First-principles data

| compound | symmetry | theory | result |
|---|---|---|---|
| CaPd4Cu2 | I4/mmm | DFT (r2SCAN) | ⟨q_Bader⟩(Ca) 1.38 e; ⟨q_Bader⟩(Pd) -0.42 e; ⟨q_Bader⟩(Cu) 0.14 e |
| Sc3RhPt2 intermetallic | Cmmm | DFT (r2SCAN) | ⟨q_Bader⟩(Sc) 1.65 e; ⟨q_Bader⟩(Rh) -1.48 e; ⟨q_Bader⟩(Pt) -1.73 e |
| LaFe4Zn8 intermetallic | I4/mmm | DFT (r2SCAN) | ⟨q_Bader⟩(La) 1.42 e; ⟨q_Bader⟩(Fe) -0.05 e; ⟨q_Bader⟩(Zn) -0.15 e |
| YMgCuIn intermetallic | F-43m | DFT (r2SCAN) | ⟨q_Bader⟩(Y) 1.48 e; ⟨q_Bader⟩(Mg) 1.51 e; ⟨q_Bader⟩(Cu) -1.25 e; ⟨q_Bader⟩(In) -1.74 e |
| NbV2 | P63/mmc | DFT (r2SCAN) | ⟨q_Bader⟩(Nb) 0.39 e; ⟨q_Bader⟩(V) -0.19 e |
| Mg3IrPd2Sn3 intermetallic | P-62m | DFT (r2SCAN) | ⟨q_Bader⟩(Mg) 1.60 e; ⟨q_Bader⟩(Ir) -2.36 e; ⟨q_Bader⟩(Pd) -1.03 e; ⟨q_Bader⟩(Sn) -0.12 e |
| La3Co3Cu intermetallic | Cmcm | DFT (r2SCAN) | ⟨q_Bader⟩(La) 1.08 e; ⟨q_Bader⟩(Co) -0.85 e; ⟨q_Bader⟩(Cu) -0.68 e |
| SrMg2AuZn intermetallic | I4mm | DFT (r2SCAN) | ⟨q_Bader⟩(Sr) 1.38 e; ⟨q_Bader⟩(Mg) 1.32 e; ⟨q_Bader⟩(Au) -2.38 e; ⟨q_Bader⟩(Zn) -1.64 e |
| LaYMgGa intermetallic | F-43m | DFT (r2SCAN) | ⟨q_Bader⟩(La) 0.89 e; ⟨q_Bader⟩(Y) 1.27 e; ⟨q_Bader⟩(Mg) -0.21 e; ⟨q_Bader⟩(Ga) -1.95 e |
| ScNi intermetallic | Pnma | DFT (r2SCAN) | ⟨q_Bader⟩(Sc) 1.47 e; ⟨q_Bader⟩(Ni) -1.47 e |
| La3Mg | Imm2 | DFT (r2SCAN) | ⟨q_Bader⟩(La) 0.19 e; ⟨q_Bader⟩(Mg) -0.56 e |
| K3Mg2VF9 | P-3m1 | r2SCAN+U | ⟨q_Bader⟩(K) 0.89 e; ⟨q_Bader⟩(Mg) 1.79 e; ⟨q_Bader⟩(V) 1.61 e; ⟨q_Bader⟩(F) -0.87 e |